Simulation summary

DFT (r2SCAN) gives the (112) surface plane of Ag₆ZnGa (P4/mmm) (remark: on (112), next to Ag and Ga) a barrier to splitting adsorbed O2 in r2SCAN of 0.10 eV, a transition-state energy for splitting O2 in r2SCAN of -0.867 eV and an energy of O2's fragments side by side in r2SCAN of -2.99 eV.
DFT (r2SCAN) gives the (116) surface of Ca2Pt7InP3 (I-4m2) (remark: on (116), next to Ca and P) a barrier to splitting adsorbed O2 in r2SCAN of 0.24 eV.